* Cd2ZnS2Se (space group Imm2): PBEsol formation enthalpy -0.65 eV atom⁻¹
* monteponite (CdO): SevenNet-0 (machine-learned potential) (remark: doubtful: it includes the strain energy of another functional's geometry) formation enthalpy -1.04 eV atom⁻¹ [lab value: formation enthalpy = -259.6 kJ/mol (298 K)]
* Pb2SnNb3O9 (space group P-3m1): r²SCAN+rVV10 formation enthalpy -2.18 eV atom⁻¹
* GeSSe (space group P2_1/m): LDA (remark: doubtful: it includes the strain energy of another functional's geometry) formation enthalpy -0.26 eV atom⁻¹
* SnSi11 (space group P3m1): PBEsol formation enthalpy 0.07 eV atom⁻¹
* Sc4InN5 (space group Immm): PBEsol formation enthalpy -1.62 eV atom⁻¹
* Sn2Pb3CGe4 (space group Imm2): SCAN (remark: doubtful: it includes the strain energy of another functional's geometry) formation enthalpy 0.45 eV atom⁻¹
* Cd3Se2S (space group Imm2): PET-OMAD-S (machine-learned potential) formation enthalpy -0.59 eV atom⁻¹
* Ta3Fe8Al (space group P3m1): PBE formation enthalpy -0.23 eV atom⁻¹
* SmSbTe (space group P4/nmm): MACE-MPA-0 (machine-learned potential) formation enthalpy -1.18 eV atom⁻¹
* WMo3Ru4 (space group P-6m2): WC (remark: doubtful: it includes the strain energy of another functional's geometry) formation enthalpy 0.08 eV atom⁻¹
* Y2GaAlAs4 (space group Cm): PBE (remark: doubtful: it includes the strain energy of another functional's geometry) formation enthalpy -0.61 eV atom⁻¹
* CoPtNi6Si8 (space group Pm): r2SCAN (remark: doubtful: it includes the strain energy of another functional's geometry) formation enthalpy -0.50 eV atom⁻¹
* Pt8GeSi7 (space group Pm): r2SCAN (remark: doubtful: it includes the strain energy of another functional's geometry) formation enthalpy -0.66 eV atom⁻¹
* Ni2PAsS2 (space group P21): PBE formation enthalpy -0.34 eV atom⁻¹
* RuOS (space group Cmmm): MACE-MPA-0 (machine-learned potential) (remark: doubtful: it relaxed to a cell whose proportions differ from the given one's by over 8%) formation enthalpy -0.52 eV atom⁻¹
* Sc3PbC (space group Pm-3m): PBEsol formation enthalpy -0.77 eV atom⁻¹
* NbCu (space group R-3m): r2SCAN (remark: doubtful: it includes the strain energy of another functional's geometry) formation enthalpy 0.32 eV atom⁻¹
* HfO2 (space group P3221): PBE formation enthalpy -3.34 eV atom⁻¹ [lab value: HfO2 (monoclinic, P21/c): formation enthalpy = -1144.7 kJ/mol (298 K)]
* Cd3Zn3S5Se (space group Pmm2): PET-MAD-S 1.6 (machine-learned potential) formation enthalpy -0.68 eV atom⁻¹
* C36 TaCo2 (space group P6_3/mmc): PBEsol formation enthalpy -0.26 eV atom⁻¹
* InBGaAl2N5 (space group R3m): r2SCAN formation enthalpy -0.73 eV atom⁻¹
* MnS2 (space group Pa-3): r2SCAN (remark: doubtful: it includes the strain energy of another functional's geometry) formation enthalpy -0.53 eV atom⁻¹ [lab value: MnS2 (hauerite, Pa-3): formation enthalpy = -0.7732 eV/atom (298 K)]
* Sr2TiNbO6 (space group P4/mmm): PBEsol formation enthalpy -3.11 eV atom⁻¹